ScLuO$_{3}$ in P2$_{1}$/m | r²SCAN | calculated band-gap energy 4.41 eV
ordered Si$_{0.375}$Ge$_{0.625}$ in Cm, +0.5% biaxial strain in the (001) plane | GW (G0W0 from PBE) | calculated band-gap energy 0.67 eV
ordered W$_{0.5}$Mo$_{0.5}$S$_{2}$, 2D sheet | HSE06@PBE | calculated band-gap energy 2.39 eV
BaPbSn$_{2}$O$_{6}$ in P4/mmm, +0.5% uniaxial strain along [001] | PBE0 | calculated band-gap energy 3.43 eV
GeCSe$_{4}$ in Cc | rSCAN | calculated band-gap energy 1.43 eV
ordered Mg$_{0.25}$Cd$_{0.75}$Se in P3m1 | PBE0@PBE | calculated band-gap energy 2.37 eV
zinc silicon nitride in R3m | GGA-PBEsol | calculated band-gap energy 0.68 eV
anatase titanium(IV) oxide, -2.4% biaxial strain in the (001) plane | GFN1-xTB (tight binding) | calculated band-gap energy 1.79 eV; vs experiment: unstrained TiO2 (anatase, I41/amd): band gap = 3.2 eV (bulk)
VPtSSe$_{3}$ in P3m1, +4.5% shear strain between [1-100] and [0001] | HSE | calculated band-gap energy 0.00 eV
aluminium nitride | AM05 | calculated band-gap energy 4.23 eV; vs experiment: band gap = 5.9 eV (wurtzite, 300 K)
SbAsF$_{6}$ in Pm | HSE06+D3(BJ) | calculated band-gap energy 5.99 eV
metatelluric acid in P2$_{1}$2$_{1}$2$_{1}$, -2.25% biaxial strain in the (001) plane | PBE0@PBE | calculated band-gap energy 4.31 eV
HfNb$_{3}$O$_{8}$ in Immm | SCAN | calculated band-gap energy 0.00 eV
RuIrGa$_{2}$ in P4/mmm, on the lattice of RuNiGa2 | DFT-LDA | calculated band-gap energy 0.00 eV
YGe2TaO8 in I-4m2 | PBE0@PBE | calculated band-gap energy 6.21 eV
ordered BiIn$_{0.5}$Ga$_{0.5}$O$_{3}$ in P-6m2 | GW (G0W0 from PBE) | calculated band-gap energy 2.03 eV
cubic perovskite barium zirconium oxide, +2% biaxial strain in the (111) plane | GW (G0W0 from PBEsol) | calculated band-gap energy 4.40 eV; vs experiment: unstrained BaZrO3 (cubic perovskite, Pm-3m): band gap = 5.3 eV
ordered Hf$_{0.25}$Zr$_{0.75}$S$_{2}$ in I-42m | HSEsol | calculated band-gap energy 1.69 eV
Cd$_{2}$ZnSeTe$_{2}$ in Imm2, +2.25% shear strain between [010] and [001] | GGA-PBE | calculated band-gap energy 0.53 eV
Ga$_{2}$AlP$_{3}$ in I-4m2, +1% biaxial strain in the (110) plane | GGA-PBE | calculated band-gap energy 1.50 eV
NbRhCo2 in P4/mmm | r²SCAN | calculated band-gap energy 0.00 eV
Pb2SnCd2S5 in R3m | TPSS | calculated band-gap energy 0.73 eV
ScAl$_{2}$GaO$_{6}$ in R3, +3.38% shear strain between [1-100] and [0001] | GGA-PBEsol | calculated band-gap energy 4.38 eV
hafnium(IV) chloride in P2/c | HSE06@PBE | calculated band-gap energy 5.45 eV